Computed values

Task: estimate the r2SCAN result for Mn2VTa (space group #225).
Answer: atomic volume 12.9 Å³/atom